Within rev-vdW-DF2 on r2SCAN+rVV10 geometries, the reaction Si-O + H2O → Si-OH + H-O of one molecule with one Si-O bond in amorphous SiO2 of low density (at one 1.63 Å bond picked for a low transition state, with the attacked Si bonded to 4 O, and the leaving O to 2 Si at an angle of 125° to the bond) (remark: barely checked against measurements; the glass is a bond-switching model; probably about 0.2 eV too low, to judge by coupled cluster on molecules) is found to have a TS energy (relative to the isolated molecule and bare glass) of 0.44 eV and an activation energy Ea from the lowest-energy pre-reaction state at the bond of 0.95 eV.